Simulation summary

*CHNH → *CNH + *H over Co(0001) was studied in harmonic transition-state theory on rev-vdW-DF2 (remark: this method missed its lab check on barriers), where its log10 of the forward rate constant in s⁻¹ (200 °C) equals 6.3, its log10 of the forward rate constant in s⁻¹ (300 °C) equals 7.6, its log10 of the forward rate constant in s⁻¹ (400 °C) equals 8.5 and its log10 of the backward rate constant in s⁻¹ (300 °C, per site at unit coverages) equals 6.1.
Within a mean-field microkinetic model on optB88-vdW//rev-vdW-DF2 (worse than guessing on published processes), the IrCp(CO)2/O2/NH3 thermal ALD process for Ir on Ir(111) (doses: 10 Pa for 2 s then 100 Pa for 10 s then 100 Pa for 10 s, with 5 s purges) (remark: this model missed its lab check; the precursor already loosens a ligand as it lands; the model has no sink for the precursor's carbon, so any that stays limits growth) is found to have a lowest temperature of the ALD window (scanned from 50 to 400 °C) of 250 °C.
Within rev-vdW-DF2, dimolybdenum carbide (Mo2C) in Pbcn (remark: not checked against measurements) is found to have a harmonic enthalpy of formation at 298 K of -0.188 eV/atom.
Within r²SCAN, the Σ81 (778)[1-10] symmetric tilt grain boundary in bcc W is found to have a radius of the largest interstitial hole, to the nearest nucleus of 2.19 Å.
TiO2 (anatase, 8 f.u.) with 4 of the Ti sites occupied by Ga and 2 of the O sites vacant (lowest-energy config. found, stress σ = 0, s.g. P1) was studied in r2SCAN+rVV10 (remark: not checked against measurements; the anatase cell is probably only metastable; the anatase cell is partly reconstructed), where its effective coordination number of Ga equals 4.5, its largest displacement of Ga from its ideal site equals 1.45 Å and its largest displacement of O from its ideal site equals 1.38 Å.
A substitutional W impurity at the In site paired with a Zn-site vacancy in IGZO (InGaZnO4) in P2/m (Ga and Zn ordered in rows, charge +1, on the In site with 6 O at 2.17 to 2.23 Å, atom: O with 1 W at 1.82 Å and 2 In at 2.24 to 2.28 Å, 1.8 Å from the defect) was studied in r²SCAN, where its Bader charge of O (ground state) equals -1.06 e and its change in the Bader charge of O (from the perfect crystal) equals 0.22 e.
A freestanding [111]-oriented nanowire, 0.98 nm in diameter, of cobalt monosilicide (CoSi) in P213 (54 atoms per unit cell, composition Co27Si27) was studied in r²SCAN, where its share of the bulk's bonds lost in the ideal cut (bonds of up to 2.75 Å) equals 25 % and its share of undercoordinated atoms in the ideal cut equals 72 %.
As on Si's site next to C on Si's site in diamond cubic Si in Fd-3m (net spin 1 μB at charge 0 and 0 μB at charge -1) was studied in HSE06 (remark: the pair isn't bound at some charges; such barriers missed their lab check, and real ones can be far lower), where its classical capture barrier from the configuration-coordinate curves (electron capture at charge 0) equals 0.01 eV, its Marcus capture barrier (electron capture at charge 0) equals 0.01 eV and its Marcus capture barrier (hole capture at charge -1) equals 1.00 eV.
the reaction Co(acac)3* + H* → Co(acac)2* + Hacac* on Al/Co-terminated CoAl(110) (Hacac: acetylacetone (enol), acac: acetylacetonate) was studied in harmonic transition-state theory on optB88-vdW//rev-vdW-DF2 (remark: the same calculation in rev-vdW-DF2 missed its lab check on barriers; a lower minimum lies just before the saddle; DFT didn't follow the whole path), where its log10 of the forward rate constant in s⁻¹ (200 °C, per site at unit coverages) equals -3.5, its log10 of the forward rate constant in s⁻¹ (300 °C, per site at unit coverages) equals -0.6 and its log10 of the forward rate constant in s⁻¹ (400 °C, per site at unit coverages) equals 1.5.
the reaction Ti(CH3CH(CH3)O)(CH3C(CH3)O)* → Ti(CH3CH(CH3)O)* + CH3C(CH3)O* on Al-terminated γ-TiAl(110) was studied in harmonic transition-state theory on r2SCAN+rVV10//rev-vdW-DF2 (remark: the same calculation in rev-vdW-DF2 missed its lab check on barriers; the energy of spin polarization is rev-vdW-DF2's; the slab's lower magnetic state isn't used), where its log10 of the forward rate constant in s⁻¹ (200 °C) equals -6.4, its log10 of the forward rate constant in s⁻¹ (300 °C) equals -3.0, its log10 of the forward rate constant in s⁻¹ (400 °C) equals -0.7 and its log10 of the backward rate constant in s⁻¹ (300 °C, per site at unit coverages) equals 4.0.
An O atom (bonded to 1 In and 2 Ga; 3.98 Å from the defect) at interstitial H (charge -1; as a hydroxyl; nearest metals In at 2.4 Å, In at 2.5 Å, Ga at 2.8 Å, In at 2.9 Å and In at 3.0 Å) in a-InGaO (In:Ga = 1:1) was studied in r²SCAN (remark: such values missed their lab check; a learned potential made the glass; it may ionize in a larger cell; metals trap two of the electrons, and in HSE06 such forms are almost never as stable as charge +1; includes a lasting rearrangement of the glass), where its quadrupole coupling C_Q of ¹⁷O equals 6.55 MHz and its field-gradient asymmetry η equals 0.40.
Tris(acetylacetonato)ruthenium adsorbed on a full inhibitor layer of bis(dimethylamino)dimethylsilane (bound by SiMe2(NMe2)2 + H* → SiC4H12N* + C2H7N; 2.1 per nm²) on OH-terminated amorphous SiO2 (4.1 OH nm⁻²) (1.45 nm² slab cell, gas phase at 10 Pa) was studied in transition-state theory on rev-vdW-DF2//r2SCAN+rVV10 (remark: not checked against measurements; crowded by its periodic images; one patch of a glass that a learned potential made; the slab has a lower form; with estimated vibrations), where its log10 of the equilibrium fractional coverage by the intact molecule, ignoring reactions (250 °C) equals -8.4.
Within r²SCAN, an In atom (bonded to 5 O; 3.77 Å from the defect) at an O vacancy (charge +2; the missing O was bonded to 1 In, 1 Ga and 1 Zn; nearest metals Ga at 1.9 Å, In at 2.1 Å, Zn at 2.3 Å, Zn at 3.2 Å and Zn at 3.3 Å) in amorphous In-Ga-Zn oxide (In:Ga:Zn = 1:1:4) (remark: such values missed their lab check, which had only other elements; a learned potential made the glass; includes a lasting rearrangement of the glass) is found to have a quadrupole coupling C_Q of ¹¹⁵In of 199 MHz and a field-gradient asymmetry η of 0.41.
W-doped InGaZnO4 (R3m, 25% of In sites substituted, 3.1×10²¹ cm⁻³) (periodically doped crystal, Ga and Zn segregated by layer, neutral dopants, cell held at the pristine r2SCAN size and shape, no spin-orbit interaction) was studied in r²SCAN (remark: not checked against measurements; dopant states pin the Fermi level, so the carrier count is an estimate), where its dopant scattering potential for electrons (rms matrix element times cell volume, between states 1.12 Å⁻¹ apart and 2.69 eV from the band edge) equals 24 eV Å³.
Within PBEsol on HSE06 geometries, a Ti interstitial in β-silicon nitride in P63/m (charge +1, spin 3/2, about S6 symmetry, nucleus: Si with 4 N at 1.73 to 1.74 Å, 4.53 Å from the atom with the most spin, mean of 6 alike) is found to have a net spin on the atom (in its Voronoi cell) of 0.004 electrons.
The band of the bend of NH bonded to three Ga (12 modes per cell) on GaN(10-10), with one NH2 on each top Ga and one H on each top N (1.0 nm² cell) was studied in r2SCAN+rVV10, where its harmonic wavenumber of the band's lowest mode equals 981 cm-1 and its harmonic wavenumber of the band's highest mode equals 1060 cm-1.
The reaction SiH2Cl2(g) → SiH2Cl* + Cl* (dissociative adsorption; SiH2Cl goes to the Sn atom and Cl to the Si atom) at the two atoms of one dimer (bare Si and bare Sn) on otherwise H-covered Si(001) with a (2×1) reconstruction (2.36 nm² simulation cell) was studied in rev-vdW-DF2//r2SCAN+rVV10 (remark: not checked against measurements), where its adsorption energy before reaction (negative if bound) equals -0.41 eV and its reaction energy (from the separated reactants to the product) equals -1.58 eV.
Within B3LYP-D4/C-PCM, the second transition state in the aqueous cleavage of the Al-O bond of Al(OH)2(H2O)-OAl(OH)2(H2O) (a cluster model of Al2O3) by H2O2 (keeping its O-O bond) (3 further explicit waters, etchant at 1 mol/L, a path on which the metal first binds the new group; at this point: H transfer) is found to have a Al-O distance (bond to the leaving group) of 1.843 Å and a magnitude of the imaginary frequency of 424 cm-1.
Within rev-vdW-DF2, an adlayer of CO on Mo(321) (1.11 nm² cell) is found to have a work function (16.2 per nm²) of 6.49 eV and a mean Bader charge per adsorbate (16.2 per nm²) of -0.53 e.
an isolated pair of neutral Mn and Sn atoms (lowest electronic state found, relative to the separate atoms) was studied in scalar-relativistic PBE0 (remark: not checked against measurements), where its interaction energy (2.2 Å apart) equals -0.693 eV and its interaction energy (2.4 Å apart) equals -1.368 eV.
Within r2SCAN + transition-state theory with r2SCAN vibrations, a surface vacancy in fcc Al(210) (ideal, unreconstructed surface) (remark: this method missed its lab check on pure metals' adatoms; this ideal face wouldn't be stable in equilibrium) is found to have a log10 of the defect's own diffusion coefficient in cm²/s at 300 °C (along [001]) of -6.8.
the asymmetric Σ3 (55-1)/(117)[1-10] tilt grain boundary in CsCl-type RuAl was studied in LAK + Landauer transport (remark: the same calculation in r2SCAN missed its lab check on pure metals' clean boundaries), where its specific resistance equals 1.61 fΩ m², its mean electron reflection probability (incident from the (55-1) grain) equals 69.2 %, its mean electron reflection probability (incident from the (117) grain) equals 66.9 % and its Landauer conductance per area equals 0.4221 ×10¹⁵ S/m².
Within LC-ωPBE-D3(BJ)/SMD//B3LYP-D4, Si-Ge bond breaking by F⁻(aq) in SiGe modeled as a Si(GeH3)3-GeH3 cluster (associative pathway, 3 additional explicit waters, etchant concentration 1 mol/L) (remark: this method missed its lab check; the change with temperature is unreliable; ωB97M-V's barriers for Ge and SiGe are far above those from measured etch rates) is found to have a log10 of the Eyring rate per bond in s⁻¹ (80 °C, 1 mol/L of etchant) of -7.2.
Within r²SCAN, an O atom (bonded to 3 Ga; 3.73 Å from the defect) at an O vacancy (charge +2; the missing O was bonded to 3 Ga; nearest metals Ga at 1.9 Å, Ga at 2.1 Å, Ga at 2.3 Å, Ga at 3.0 Å and Ga at 3.1 Å) in Ga2O3 in the amorphous phase (remark: such values missed their lab check; a learned potential made the glass; includes a lasting rearrangement of the glass) is found to have a quadrupole coupling C_Q of ¹⁷O of 5.09 MHz and a field-gradient asymmetry η of 0.50.